Calculated properties

Mg₃Zr₂In₃ [Pmmm] by r²SCAN -> mean net atomic charge of Mg from Bader analysis 1.35 e, mean net atomic charge of Zr from Bader analysis 0.23 e, mean net atomic charge of In from Bader analysis -1.50 e
C₁₄H₁₀F₂N₂ [P2₁/c] by r²SCAN+rVV10 -> mean net atomic charge of C from Bader analysis 0.16 e, mean net atomic charge of H from Bader analysis 0.08 e, mean net atomic charge of N from Bader analysis -0.84 e, mean net atomic charge of F from Bader analysis -0.70 e
CuAg2Au2Zn [Pmc21] by r²SCAN -> mean net atomic charge of Cu from Bader analysis 0.23 e, mean net atomic charge of Ag from Bader analysis 0.08 e, mean net atomic charge of Au from Bader analysis -0.47 e, mean net atomic charge of Zn from Bader analysis 0.54 e
Sr2Ir2GaSn3 [Cm] by r²SCAN -> mean net atomic charge of Sr from Bader analysis 1.37 e, mean net atomic charge of Ir from Bader analysis -1.53 e, mean net atomic charge of Ga from Bader analysis 0.15 e, mean net atomic charge of Sn from Bader analysis 0.05 e
ErZnIn [P6₃/mmc] by r²SCAN -> mean net atomic charge of Er from Bader analysis 1.46 e, mean net atomic charge of Zn from Bader analysis -0.54 e, mean net atomic charge of In from Bader analysis -0.91 e
Ce₃UO₈ [R3̄m] by r²SCAN+U -> mean net atomic charge of Ce from Bader analysis 2.36 e, mean net atomic charge of U from Bader analysis 2.87 e, mean net atomic charge of O from Bader analysis -1.25 e
Y₃Au₂In₄ [C2/m] by r²SCAN -> mean net atomic charge of Y from Bader analysis 1.66 e, mean net atomic charge of Au from Bader analysis -1.53 e, mean net atomic charge of In from Bader analysis -0.48 e
Ag₅Sb [C2/m] by r²SCAN -> mean net atomic charge of Ag from Bader analysis 0.00 e, mean net atomic charge of Sb from Bader analysis 0.02 e
MgAl2O4 [P3m1] by r²SCAN -> mean net atomic charge of Mg from Bader analysis 1.74 e, mean net atomic charge of Al from Bader analysis 2.58 e, mean net atomic charge of O from Bader analysis -1.73 e
Mg5Zn2Sn [I4/mcm] by r²SCAN -> mean net atomic charge of Mg from Bader analysis 1.44 e, mean net atomic charge of Zn from Bader analysis -2.19 e, mean net atomic charge of Sn from Bader analysis -2.84 e
Na2AuSb [Cmcm] by r²SCAN+rVV10 -> mean net atomic charge of Na from Bader analysis 0.82 e, mean net atomic charge of Au from Bader analysis -0.71 e, mean net atomic charge of Sb from Bader analysis -0.92 e
diindium tritelluride (In₂Te₃) [Cc] by r²SCAN+rVV10 -> mean net atomic charge of In from Bader analysis 0.80 e, mean net atomic charge of Te from Bader analysis -0.54 e